Computed values

Calculations on the Bi(Si) defect in alpha-quartz SiO2 [P3_221, #154] (μ_tot(q = 0) = 1 μB, μ_tot(q = -1) = 0 μB) with r²SCAN yield a mass-weighted displacement ΔQ between charge states 0 and -1 of 14.40 amu^½ Å and a largest atom displacement on changing charge state, 0/-1 of 1.59 Å.

With HSE, we obtain for Si(Ga)-V(N) in GaN (μ_tot(q = +1) = 1 μB, μ_tot(q = 0) = 0 μB) (remark: the pair isn't bound at some charges) a mass-weighted displacement ΔQ between charge states +1 and 0 of 4.57 amu^½ Å and a largest atom displacement on changing charge state, +1/0 of 0.30 Å.

Calculations on the Nb(Si) defect in 4H-SiC (Si(k) site, total magnetization 0 μ_B (q = +1) and 1 μ_B (q = 0)) with HISS yield a mass-weighted displacement ΔQ between charge states +1 and 0 of 1.00 amu^½ Å and a largest atom displacement on changing charge state, +1/0 of 0.08 Å.

Calculations on the Y(i) defect in Si (μ_tot(q = +3) = 0 μB, μ_tot(q = +2) = 1 μB) with HISS yield a mass-weighted displacement ΔQ between charge states +3 and +2 of 0.79 amu^½ Å and a largest atom displacement on changing charge state, +3/+2 of 0.04 Å.

Calculations on the Ir(Al) defect in sapphire (Al2O3) (μ_tot(q = -2) = 2 μB, μ_tot(q = -3) = 1 μB) with HSE (remark: one charge is never the lowest (negative U); the spin is unsure) yield a mass-weighted displacement ΔQ between charge states -2 and -3 of 11.11 amu^½ Å and a largest atom displacement on changing charge state, -2/-3 of 0.74 Å.

Calculations on the Os(Si) defect in beta-Si3N4 (μ_tot(q = -5) = 1 μB, μ_tot(q = -6) = 0 μB) with HISS (remark: an unsure charge correction) yield a mass-weighted displacement ΔQ between charge states -5 and -6 of 1.17 amu^½ Å and a largest atom displacement on changing charge state, -5/-6 of 0.08 Å.

With DD-r2SCAN, we obtain for the V(Ga) defect in InGaZnO4 [P2/m, #10] (ordered cation arrangement, net magnetization 1 μB (q = -2), 0 μB (q = -3)) (remark: one charge is never the lowest (negative U); the same atoms are lower as another defect) a mass-weighted displacement ΔQ between charge states -2 and -3 of 3.62 amu^½ Å and a largest atom displacement on changing charge state, -2/-3 of 0.19 Å.

With HISS, we obtain for C on O's site next to interstitial H in monoclinic HfO2 [P21/c] (on the O site with 3 Hf neighbours at a mean 2.08 Å, net spin 1 μB at charge +2 and 0 μB at charge +1) (remark: it has rearranged away from the named sites; one charge is never the lowest (negative U)) a mass-weighted displacement ΔQ between charge states +2 and +1 of 2.41 amu^½ Å and a largest atom displacement on changing charge state, +2/+1 of 0.23 Å.